Simulation summary

Task: estimate the PET-OMAD-S (machine-learned potential) result for MgCdZnTe3 (P3m1) (remark: without LO-TO splitting).
Answer: maximum zone-center phonon frequency (no LO-TO splitting) 262 cm^-1

Q: What does DFT (PBEsol) give for CuAlSSe (Pmm2) (remark: without LO-TO splitting)?
A: The maximum zone-center phonon frequency (no LO-TO splitting) is 420 cm^-1.